Crystal; Space group; Case; Functional; Result
LiPt₂Y; I4/mmm, No. 139; -; DFT (r2SCAN); "density of states N(E) averaged over approximately EF ± 0.2 eV 0.345 states/eV per atom; average band velocity magnitude at EF 7.252 10⁵ m/s; direction-averaged Drude plasma frequency 5.986 eV; Drude plasma frequency for light polarized in the basal plane 6.401 eV; intraband plasma frequency ωp (E ∥ c) 5.056 eV; ⟨ρλ⟩ (orientational average) 12.76 10⁻¹⁶ Ω m²"
CuNiTi; I4mm, No. 107; -; DFT (LDA); "density of states N(E) averaged over approximately EF ± 0.2 eV 0.493 states/eV per atom; average band velocity magnitude at EF 3.470 10⁵ m/s; direction-averaged Drude plasma frequency 3.870 eV; Drude plasma frequency for light polarized in the basal plane 4.081 eV; intraband plasma frequency ωp (E ∥ c) 3.411 eV; ⟨ρλ⟩ (orientational average) 13.22 10⁻¹⁶ Ω m²"
ordered Si₀.₅Ge₀.₅; R3, No. 146; at 7.5 GPa; GFN1-xTB (tight binding); density of states N(E) averaged over approximately EF ± 0.2 eV 0.127 states/eV per atom
WC-type SeZr; P6̄m2, No. 187; -; DFT (LDA); density of states N(E) averaged over approximately EF ± 0.2 eV 0.105 states/eV per atom
AuB₂Zr₂; Cmmm, No. 65; -; r2SCAN+SOC; density of states N(E) averaged over approximately EF ± 0.2 eV 0.469 states/eV per atom
AlAu₅In; P4/mmm, No. 123; -; r2SCAN+SOC; density of states N(E) averaged over approximately EF ± 0.2 eV 0.281 states/eV per atom
B₄VW₂; Immm, No. 71; -; DFT (r2SCAN); density of states N(E) averaged over approximately EF ± 0.2 eV 0.371 states/eV per atom
BaO₆Pb₂Ru; R3̄, No. 148; -; BLYP; "density of states N(E) averaged over approximately EF ± 0.2 eV 0.353 states/eV per atom; spin polarisation of the electronic states near the Fermi level 66.09 %; maximum atom-resolved spin moment 1.339 μB"